DFT results

TaNb5N6 (C2/m) was studied in PET-MAD-S 1.6 (machine-learned potential), where its formation energy from the elements equals -1.17 eV/atom.